Simulation summary

PBEsol predicts that CeMo₂Si₂C [P4/mmm] has a density of 7.17 g/cm³ and a states at Fermi level of 0.66 per eV per atom.
r2SCAN gives Al₁₆Ti₇OsO₄₀ [Fmm2] a density of 4.06 g/cm³, an energy above competing phases of 47 meV/atom and a cohesive energy of 6.47 eV/atom.